PBE gives the (100) surface of WAs2 (tungsten diarsenide) (#12) (11.9 Å slab) a work function Φ of 4.5 eV.
PET-OMAD-S (machine-learned potential) gives a Si3GeSn2(11-20) slab (#156) (H-capped slab of thickness 8.2 Å) a surface energy referenced to the bulk and molecular H2 of 0.086 J m⁻².
PW91 predicts that the (110) surface of B2 ScAg (Pm-3m) (9.6 Å film) has an electronic density of states near the Fermi level (within about 0.2 eV) of 1.091 states/eV per atom.
MACE-MPA-0 (machine-learned potential) gives a neutral O self-interstitial (O_{i}) in Ba3ZrTi2O9 (#164) (30-atom supercell, referenced to the pure elements) a defect formation enthalpy ΔHf of 4.0 eV.
SevenNet-l3i5 (machine-learned potential) predicts that an In2Ga3As5(11-20) slab (#160) (6.3 Å slab) has a surface energy γ of 0.5 J m⁻².
HSE06@PBE predicts that a GeSiO4(010) slab (#14) (4.4 Å slab) has a conduction band minimum below the vacuum level of 5.2 eV.
SevenNet-0 (machine-learned potential) predicts that In5P4As (#44) has a cell volume per atom of 27 Å³/atom.
PBE gives InAl3O6 (#146) a computed widest band gap in the vicinity of the Fermi level of 3.523 eV and a computed gap between the highest occupied and lowest unoccupied levels of 3.523 eV.
PBEsol gives substitutional Nb on the Ti site (Nb_{Ti}) in Pb2HfTiO6 (#25) (on 1 of 4 sublattice sites) a length of lattice vector a of 4.032 angstrom, a lattice parameter b of 7.999 angstrom, a c of 4.191 angstrom, a ⟨d⟩ from the doped site to its 5 NNs of 1.974 angstrom and a relative variation of the volume per atom of 0.813 %.
PBEsol predicts that an InAlPAs(010) slab (#6) (14.3 Å slab) has an ionization potential of 5.2 eV.
MACE-MPA-0 (machine-learned potential) gives AlInN2 (R-3m) a cell volume per atom of 11 Å³/atom.
r2SCAN gives Nb substituting for Ta in TaVWN3 (P-6) (16.7% Nb) an electronic density of states near the Fermi level (within about 0.4 eV) of 0.524 states/eV per atom.